Computed values

La2CoSn (space group No. 62) was studied in HSE12s, where its magnetization M equals 0.23 Bohr magnetons per atom.
Within RPA@r²SCAN, Nb2RuCo3 (space group No. 166) is found to have a formation energy of -0.10 eV per atom.
WV2MoSe8 (space group No. 8) was studied in rev-vdW-DF2, where its cell volume per atom equals 20.0 A^3/atom.
Within DFT (r2SCAN), Ag2ZnSiS4 (space group Pc) is found to have a formation energy of -0.62 eV per atom.